- PtCu6Zn (P4/mmm): PBEsol average DOS within approximately ±0.4 eV of the Fermi level 0.294 states/eV per atom
- SrZnBiSb (100) surface (I4/mmm), film thickness 11.2 Å: HISS+SOC (remark: doubtful: it includes the strain energy of another functional's geometry) surface energy per unit area 0.57 J/m²
- Au3Cu3Ga (P63/m): vdW-DF-cx average DOS within approximately ±0.4 eV of the Fermi level 0.283 states/eV per atom
- IrCo (10-11) surface (P-3m1), film thickness 4.4 Å: r2SCAN (remark: doubtful) E_vac − E_F 4.64 eV
- Pd4Pt4Zn3 (Cm): PET-OMAD-S (machine-learned potential) bulk modulus 194 GPa
- ZnCuAl4O8 (F-43m): r²SCAN+D3(BJ) average DOS within approximately ±0.4 eV of the Fermi level 0.222 states/eV per atom, DOS spin polarization near E_F -97.96 %, maximum site-projected spin moment 0.649 Bohr magnetons
- ordered Mg0.375Cd0.625Te (Pm), Bi atom occupying a Te lattice site (Bi_{Te}) (site 4 of 8), 1 out of 16: LDA (remark: doubtful: it includes the strain energy of another functional's geometry) ΔE_sub 2.16 eV
- BaSrBi4O8 (Cm): r²SCANh theoretical band gap E_g 3.70 eV
- scheelite-type lutetium orthovanadate (I41/a), Sr atom occupying a Lu lattice site (Sr_{Lu}), 1 out of 4: TASK net μ_spin per cell 1 Bohr magnetons, maximum site-projected spin moment 0.161 Bohr magnetons
- PtAgBi2 (P-3m1): r2SCAN average volume per atom 24.5 A^3/atom
- CdZn2STe2 (Imm2): PBEsol average volume per atom 26.7 A^3/atom
- ordered SnSe0.5Te0.5 (Pmc21): optB88-vdW average volume per atom 31.9 A^3/atom